Computed values

Within HSE06 hybrid DFT, Va_N-Be_B in h-boron nitride in P63/mmc (at the measured lattice, charge +1, spin 1/2, about Cs symmetry, nucleus: B with 3 N at 1.43 to 1.48 Å, 2.38 Å from the atom with the most spin, mean of 2 alike) (remark: this charge is never the stable one) is found to have a quadrupole coupling eQVzz/h of ¹¹B of 3.58 MHz, a field-gradient asymmetry η of 0.30, a net spin on the atom (in its Voronoi cell) of 0.010 electrons, a net s spin on the atom (in its PAW sphere) of 0.002 electrons and a net p spin on the atom (in its PAW sphere) of 0.008 electrons.